Computed values

Al₃GaN₄ (Cm, No. 8), Cm ordering by DFT (PBEsol) => total energy minus that of the Pm configuration in which 38% of pairs are unlike 0.804 meV/atom
CdNi3Mn4O12 (Im-3) by PBE+U => largest atomic spin magnetic moment 3.060 μ_B
BaSrHfTiO6 (Cm), +2% uniaxial strain along [001], other dimensions held by r2SCAN meta-GGA => m_e* 0.73 m_e
GePb3 (P-4m2), at 3 GPa by SCAN (remark: doubtful) => mean carrier speed at the Fermi energy 6.383 10⁵ m/s
Ge₂MoSi₂W (Cm, No. 8) by r2SCAN meta-GGA => a 8.643 Å, b-axis lattice constant 3.266 Å, c-axis lattice parameter 6.530 Å, mass per unit volume 9.365 g/cc, average distance from each atom to its closest neighbor 2.618 Å, ∠(a, c) of the conventional cell 112.2 deg
Ge₂MoNbSi₂ (Pm, No. 6) by r2SCAN meta-GGA => V/N 15.5 Å3/atom
Br₂Cl₂MgPb (Cm, No. 8) by PBE+D3(BJ) => average distance from the Pb site to its 6 nearest neighbors 2.958 Å
SSe₂Zn₃ (P3m1, No. 156) by HSE06@PBE => calculated direct gap E_g,dir 2.487 eV
ZrNbN2 (I41/amd) by WC => electronic density of states at the Fermi level N(E_F) 0.426 states/eV per atom, energy relative to the P3m1 phase -455.6 meV/atom
Co₂Cu₂Ni (Imm2, No. 44) by DFT (PBEsol) => net magnetization 0.76 μB per atom
MgO (Fm-3m, No. 225), at p = 3 GPa by DFT (PBE) => calculated energy band gap 5.02 eV; vs expt.: MgO (magnesia, Fm-3m) at ambient pressure: band gap 7.8 eV
S₄VW, two-dimensional (2D) nanosheet, ε_biax = +0.8% in plane by DFT (PBEsol) => D(E) averaged from about 0.2 eV below to about 0.2 eV above E_F 0.479 states/eV per atom, E_strain 1.881 meV/atom, average in-plane stress (tensile positive) 1.261 N/m
N₅Nb₄Ta (Cm, No. 8) by PET-MAD-S 1.6 (machine-learned potential) => V/N 10.9 Å3/atom
Hf2S3Se, sheet, +0.75% uniaxial strain in its plane, at right angles to a shortest lattice vector by DFT (PBE) => valence band maximum below the vacuum level 6.01 eV
BiCa₂NbO₆ (I4/m, No. 87), at the lattice parameters of Sr₂BiNbO₆ by r2SCAN meta-GGA => calculated energy band gap 2.48 eV
HfNi₂Si₄Zr (Pm, No. 6), (001) biaxial strain, ε = +1.5% by DFT (PBE) => D(E) averaged from about 0.2 eV below to about 0.2 eV above E_F 0.304 states/eV per atom